We ran harmonic transition-state theory on RPBE//rev-vdW-DF2 on the reaction Ni(iPr-amd)2* → Ni(iPr-amd)* + iPr-amd* on Ni/Si-terminated NiSi(111) precovered with 3.9 Cl per nm² (1.54 nm² cell, iPr-amd: N,N'-diisopropylacetamidinate) (remark: the saddle has no imaginary mode on a rigid slab; the layer rearranges into a higher form than its reference, and a lower one may exist; the search may have missed a lower arrangement of the layer; may be too fast, as any rise to the separated fragments isn't counted) and found that its decadic logarithm of the reactive sticking coefficient at 300 °C in the absence of blocking by the layer is -38.6.
When an Al vacancy near the interface of SiO2 on the polar faces of Al0.25Ga0.75N (1.4 Å into the Al0.25Ga0.75N from interface 2, the N face, (000-1), of Al0.25Ga0.75N against SiO2, at a site bonded to 4 N) is calculated with HISS (remark: one site in one model; the defect moves or rebonds away from this site; includes a wider rearrangement of the stack; the same calculation in HSE06 missed its lab check), the effective correlation energy U (negative for negative-U behavior), charge state 0 is 0.05 eV and the effective correlation energy U (negative for negative-U behavior), charge state -1 is 0.32 eV.
We ran PBEsol on the band of the symmetric Hf-O stretch of OH bonded to two Hf (2 modes per cell) at the reacting site before the step O-H* + O-Hf(OH)3* → (O)2Hf(OH)2* + H2O (earlier: HfCl4 binds at O-H and loses Cl as HCl, then H2O replaces the grafted group's Cl with OH, releasing HCl (three times)) on OH-covered monoclinic HfO$_{2}$($\bar{1}$11) (2.3 terminal OH nm⁻², 2.3 bridging OH nm⁻²) (computational cell 1.3 nm² in area) (remark: not checked against measurements; less sure, as it couples to atoms that were held) and found that its infrared intensity I$_{⊥}$ (per cell, field perpendicular to the surface plane) is 1.9 km/mol.
We ran r2SCAN ΔSCF on r2SCAN+rVV10 geometries on a Co atom (bonded to 10 C) of intact adsorbed CoCp2 on clean Ru(0001) (θ = 0.99 nm⁻²) (remark: not checked against measurements; may be in another magnetic state; less sure for a transition metal in a compound) and found that its core-level Co 2p3/2 binding-energy shift (relative to Co bonded to 7 C in gaseous CoCp(CO)2, after adding the adsorbate-free surface's work function) is -3.17 eV, its initial-state part of the Co 2p3/2 shift (relative to Co bonded to 7 C in gaseous CoCp(CO)2, after adding the adsorbate-free surface's work function) is 0.55 eV and its final-state (screening) part of the Co 2p3/2 shift (relative to Co bonded to 7 C in gaseous CoCp(CO)2, after adding the adsorbate-free surface's work function) is -3.72 eV.
We ran LAK on r2SCAN geometries on an O atom (bonded to 2 In and 2 Zn; 3.87 Å from the defect) at interstitial H (charge +1; as a hydroxyl; nearest metals Zn at 2.3 Å, In at 2.6 Å, In at 2.7 Å, In at 2.8 Å and In at 3.0 Å) in amorphous InZnO_x (In/Zn = 2/1) (remark: such values missed their lab check; a learned potential made the glass) and found that its ¹⁷O C_Q is 1.44 MHz.
When a single Hf adatom on clean MgO(100) is calculated with transition-state theory on HSE06//r2SCAN+rVV10 with r2SCAN+rVV10's prefactor (remark: the same calculation in r2SCAN+rVV10 missed its lab check on barriers; assumes that the spin changes freely along the path), the per-path rate constant for hopping in the lowest-barrier direction at 25 °C is 0.30 s⁻¹, the per-path rate constant for hopping in the lowest-barrier direction at 100 °C is 110 s⁻¹, the per-path rate constant for hopping in the lowest-barrier direction at 250 °C is 89000 s⁻¹ and the per-path rate constant for hopping in the lowest-barrier direction at 400 °C is 3.7e+06 s⁻¹.
When gaseous SbCl3(NMe3)⁻ (doublet, anion of: trichloro(trimethylamine)antimony) is calculated with ωB97X-D3(BJ), the max. Hirshfeld spin on any one Cl atom is 0.06 and the Hirshfeld group spin population of N(CH3)3 is 0.03.
When the band of the wag of NH2 bonded to two Si (mixed with the twist of NH2 bonded to two Si; one mode per cell) at the reacting site after the step N-H* + MoCl5 → N-MoCl4* + HCl on (0001)-oriented β-Si$_{3}$N$_{4}$ with 6.0 NH$_{2}$ and 6.0 NH surface species per nm² (computational cell 1.5 nm² in area) is calculated with r2SCAN+rVV10 (remark: not checked against measurements; other bonds also changed, which the equation doesn't show; the product may have lower forms), the infrared intensity I$_{⊥}$ (per cell, field perpendicular to the surface plane) is 21 km/mol.
We ran rev-vdW-DF2 on the band of the O-H stretch of hydrogen-bonded OH bonded to Si (one mode per cell) at the reacting site after the step O-SiMe3* + AlMe2(OiPr) → O-AlMe(OiPr)* + SiMe4 (earlier: SiMe3(NMe2) binds at O-H and loses NMe2 as HNMe2) on SiO$_{2}$(101) (α-cristobalite, 4.9 single silanols/nm²) (computational cell 1.6 nm² in area) (remark: such values missed their lab check in r2SCAN+rVV10; the product may have lower forms) and found that its harmonic wavenumber is 2753 cm⁻¹.
We ran r2SCAN on Cl_i defect in amorphous In-Zn oxide, cation ratio In:Zn = 5:1 (averaged across sites) (remark: a learned potential made the glass; not checked against measurements; a lower hop is often missed; one hop doesn't show how mobile it is) and found that its lowest single-hop migration barrier of Cl, charge -1 is 1.29 eV.
When the aqueous cleavage of the Si-O bond of Si(OSiH3)F2-OSiH3 (a cluster model of SiO2) by F⁻ (no further explicit waters, etchant at 1 mol/L, associative path) is calculated with ωB97M-V/SMD//B3LYP-D4 (remark: this method missed its lab check; with so few waters the separated reactants lie too high, so the etchant seems too reactive), the G(reactant complex) − G(separated reactants) at 25 °C is 15.4 kJ mol⁻¹, the activation free energy from the separated reactants to the first transition state (Si–F bond formation) at 25 °C is 24.0 kJ mol⁻¹, the Gibbs free energy change for forming the intermediate adduct from the separated reactants at 25 °C is -91.2 kJ mol⁻¹ and the G$_{rel}$ of the product complex (25 °C, reference: infinitely separated reactants) is 30.4 kJ mol⁻¹.
We ran r2SCAN on vacancy-mediated migration of Sc in rhenium (Re) [P6$_{3}$/mmc, no. 194] (Re-site substitutional–vacancy pair, vacancy also on the Re site) and found that its scandium Bader net charge in the minimum-energy state is 1.46 e, its magnetic moment of Sc in the lowest-energy state is 0 Bohr magnetons, its defect relaxation volume in the ground state is 0.0 Å^3 and its shortest Sc–Re interatomic distance in the most stable configuration is 2.67 Å.
When gaseous Co(CO)(NO)(thf) (name: carbonyl(nitrosyl)(tetrahydrofuran)cobalt) is calculated with ωB97M-V//ωB97X-D3(BJ) (remark: not checked against measurements; spin-contaminated; not a one-electron transition, so may not be a spectrum's first strong band), the anion vertical detachment energy (anion consists of loosely bound fragments) is 2.19 eV.
We ran r2SCAN on an O atom (neighbours Ga at 1.87 Å (which has 4 O), Zn at 1.96 Å (4 O), In at 2.07 Å (4 O); 3.14 Å from the defect) at interstitial H (charge -1; as H on metal; nearest metals Zn at 1.9 Å, In at 1.9 Å, Zn at 2.2 Å, Zn at 2.5 Å and Zn at 3.2 Å) in amorphous In-Ga-Zn-O (In:Ga:Zn = 1:1:4) (remark: such values missed their lab check; a learned potential made the glass; usually not the lowest form at this charge; includes a lasting rearrangement of the glass) and found that its ¹⁷O C_Q is 4.90 MHz and its electric field gradient asymmetry parameter is 0.50.
When an O atom (bonded to 4 Ga at 1.93 to 2.07 Å; 4.6 Å from the defect's centre; 1.6 Å into the β-Ga2O3 from the interface) at an O vacancy (charge +2; 6.0 Å into the β-Ga2O3 from the interface) in a stack of amorphous Al2O3 on β-Ga2O3(-201) is calculated with r2SCAN ΔSCF on HSE06 geometries (remark: atoms' shifts narrowly missed their lab check; one small model of the interface; the glass has partly ordered), the O 1s CLS vs. the mean O 1s line in pristine β-Ga$_{2}$O$_{3}$ is 0.59 eV.
When Sc on Al's site next to interstitial H in wurtzite AlN [P63mc] (net spin 1 μB at charge 0 and 0 μB at charge -1) is calculated with HSE06 (remark: one charge is never the lowest (negative U); such energies were too low in their lab check), the classical (Franck-Condon) emission energy for radiative electron capture at charge 0 is 2.22 eV, the optical ionization energy (vertical) for electron detrapping from charge -1 is 4.56 eV, the vertical emission energy for radiative capture of a hole by the defect in charge state -1 is 1.03 eV and the E$_{opt}$ (vertical), hole photoionization to the valence band from charge 0 is 3.38 eV.
When the reaction Rh(C2H4)2(acac)* → Rh(CH3C(O)CHC(CH2)O)(C2H4)2* + H* on Rh(211) precovered with 7.9 O per nm² (1.78 nm² cell, acac: acetylacetonate) is calculated with rev-vdW-DF2 (remark: this method missed its lab check on clean surfaces' barriers; the surface itself rearranges), the E$_{TS}$ − E$_{IS}$, with the adsorbed reactant as initial state is 1.53 eV.
When the F–N complex (F$_{O}$–N$_{O}$) in hafnon (hafnium(IV) silicate) (charge +1, spin 1/2, about Cs symmetry, nucleus: Hf with 6 O at 2.05 to 2.24 Å, 1 N at 2.19 Å and 1 F at 2.61 Å, 2.19 Å from the atom with the most spin) is calculated with r2SCAN on HSE06 geometries, the local spin population from Voronoi analysis is -0.006 electrons.
We ran harmonic transition-state theory on r2SCAN+rVV10//rev-vdW-DF2 on the reaction Ir(EtCp)(CO)2* → Ir(cyclo[C(CHCH3)CHCHCHCH])(CO)2* + H* on Ir(111) precovered with 7.4 O per nm² (slab area 1.61 × 10⁻¹⁴ cm² per cell) (remark: the same calculation in rev-vdW-DF2 missed its lab check on clean surfaces' barriers; may be too fast, as any rise to the separated fragments isn't counted) and found that its log10 k$_{f}$(200 °C) in s⁻¹ is 4.8, its log10 k$_{f}$(300 °C) in s⁻¹ is 6.2, its log10 k$_{f}$(400 °C) in s⁻¹ is 7.2 and its decadic logarithm of the reactive sticking coefficient at 300 °C in the absence of blocking by the layer is 0.0.
We ran binary-encounter-Bethe (BEB) theory on G0W0 levels//ωB97X-D3(BJ) on gaseous BH2(SMe) (name: (methanethiolato)borane) (remark: not checked against measurements) and found that its position of the maximum in the electron ionisation cross-section is 66 eV.
When the Ti-N bond-breaking reaction in wet etching of an oxidized titanium nitride surface (modeled as the cluster Ti(OH)$_{3}$-NH$_{2}$) by aqueous HF$_{2}$⁻ (3 additional explicit waters, etchant concentration 1 mol/L, via initial coordination of the entering group to the metal) is calculated with ωB97M-V/SMD//B3LYP-D4 (remark: this method missed its lab check; includes the metal's uptake of water; the metal may hold too few waters), the electronic energy of the entrance-channel complex relative to the separated-reactant asymptote is -89.7 kJ mol⁻¹.
When an In atom (neighbours O at 2.11, 2.15, 2.18, 2.19, 2.20 and 2.30 Å; nearest metal In at 3.16 Å; 5.14 Å from the defect) at an O vacancy holding one H (charge 0; as H on metal; the missing O was bonded to 2 In and 1 Ga; nearest metals In at 2.1 Å, Ga at 2.2 Å, In at 2.4 Å, Zn at 3.8 Å and In at 3.9 Å) in amorphous In-Ga-Zn-O (In:Ga:Zn = 10:1:1) is calculated with LAK on r2SCAN geometries (remark: not checked against measurements; a learned potential made the glass; it may ionize in a larger cell; the isotropic part lacks core polarization; this form is never the stable one in HSE06), the isotropic hyperfine constant A$_{iso}$ of ¹¹⁵In is 44.7 MHz, the ¹¹⁵In hyperfine coupling tensor principal component (smallest in magnitude) is 43.4 MHz, the principal hyperfine parameter A$_{ii}$ of ¹¹⁵In (second largest in magnitude) is 43.8 MHz and the principal ¹¹⁵In hyperfine coupling constant of greatest magnitude is 46.9 MHz.
We ran HISS on interstitial O near the interface of Al2O3 on cation-terminated In0.5Ga0.5As(001) (0.7 Å into the In0.5Ga0.5As from interface 2, the lower cation-terminated (001) face of In0.5Ga0.5As against Al2O3, bonded to 1 As + 1 In at charge +2, bonded to 1 Al + 1 Ga + 1 In at charge -2) (remark: one site in one model; includes a wider rearrangement of the stack; the defect moves or rebonds away from this site; a charge may be bound only by the small cell; its depth differs with its charge; the same calculation in HSE06 missed its lab check) and found that its energy of the 0/-2 transition level relative to the valence-band edge of In$_{0.5}$Ga$_{0.5}$As is 0.75 eV.
We ran binary-encounter-Bethe (BEB) theory on G0W0 levels//ωB97X-D3(BJ) on gaseous Rh(hfac)(C2H4) (name: (ethylene)(hexafluoroacetylacetonato)rhodium) (remark: not checked against measurements) and found that its peak electron-impact total ionization cross section (TICS) is 30.6 Å² and its position of the maximum in the electron ionisation cross-section is 94 eV.
When the gas-phase ligand exchange InHCl2 + BH3 → InH2Cl + BH2Cl is calculated with ωB97M-V//ωB97X-D3(BJ) (remark: not checked against measurements), the ΔH$_{rxn}$ at 298 K is 6.8 kJ mol⁻¹, the reaction Gibbs energy Δ$_{r}$G at 100 °C and 1 bar is 2.9 kJ mol⁻¹, the reaction Gibbs energy Δ$_{r}$G at 200 °C and 1 bar is 1.8 kJ mol⁻¹, the reaction Gibbs energy Δ$_{r}$G at 300 °C and 1 bar is 0.7 kJ mol⁻¹ and the reaction Gibbs energy Δ$_{r}$G at 400 °C and 1 bar is -0.5 kJ mol⁻¹.
When aqueous [Ba(C4H4O6)(OH)(H2O)5]⁻ (distorted dodecahedral, singlet, ligand bound by 2 carboxyl O, protonated at alcohol O ×2; ligand, in any protonation state: L-tartrate) is calculated with B3LYP-D4/C-PCM with no outer waters, the bond length r(O-H) at the H bearing the most positive charge is 0.970 Å, the ZPVE is 576.5 kJ mol⁻¹ and the CN of Ba is 8.
When the reaction Pt(Cp)* → Pt* + (Cp)* on Pt(111) is calculated with non-spin-polarized r2SCAN+rVV10//rev-vdW-DF2 (remark: the same calculation in rev-vdW-DF2 missed its lab check; these minima needn't be the lowest), the forward reaction barrier relative to the local minimum directly before the TS is 0.335 eV and the transition-state energy relative to the local minimum just after it on the reaction path is 0.216 eV.
When a Zn atom (bonded to 4 O; 2.92 Å from the defect) at an O vacancy holding two H (charge +2; as one H on metal and a hydroxyl; the missing O was bonded to 1 Ga and 2 Zn; nearest metals Ga at 1.7 Å, Zn at 2.1 Å, Zn at 2.1 Å, Zn at 2.9 Å and Zn at 3.8 Å) in amorphous GaZnO_x (Ga/Zn = 1/1) is calculated with r2SCAN (remark: such values missed their lab check; a learned potential made the glass), the ⁶⁷Zn quadrupolar coupling constant C_Q is 27.1 MHz and the electric field gradient asymmetry parameter is 0.43.
We ran r2SCAN on Re migration by the vacancy mechanism in NiAl [Pm-3m] (on Ni's site, paired with a vacancy of Ni) and found that its rhenium Bader net charge in the minimum-energy state is -3.81 e, its magnetic moment of Re in the lowest-energy state is 0 Bohr magnetons, its defect relaxation volume in the ground state is 3.1 Å^3, its shortest Re–Al interatomic distance in the most stable configuration is 2.53 Å and its shortest Re–Ni interatomic distance in the most stable configuration is 2.87 Å.
When an O atom (bonded to 1 In, 1 Ga and 2 Zn at 1.88 to 2.23 Å) in amorphous In-Ga-Zn-O (In:Ga:Zn = 2:1:2) (undefected host, quenched structure no. 5) is calculated with r2SCAN (remark: such values missed their lab check; a learned potential made the glass), the ¹⁷O C_Q is -2.32 MHz and the electric field gradient asymmetry parameter is 0.47.
When the Hf–Mg complex (Hf$_{Al}$–Mg$_{Al}$) in theta-aluminum(III) oxide (charge -1, spin 1/2, on the Al site with 6 O at a mean 1.93 Å and the Al site with 6 O at a mean 1.93 Å, about C1 symmetry, nucleus: Al with 6 O at 1.80 to 1.98 Å, 3.06 Å from the atom with the most spin) is calculated with PBEsol on HSE06 geometries, the ²⁷Al quadrupolar coupling constant is -4.38 MHz and the local spin population from Voronoi analysis is 0.012 electrons.
When a substitutional Pd atom (Pd$_{Ge}$) in diamond-cubic germanium [Fd$\bar{3}$m, no. 227] (total spin moment of 1 μB in the +1 charge state and 0 μB in the 0 charge state) is calculated with DD-r2SCAN (remark: the spin is unsure; other motions may carry the capture; such barriers missed their lab check, and real ones can be far lower), the ΔE$_{b}$ for e⁻ capture (Marcus), initial charge state +1 is 0.82 eV.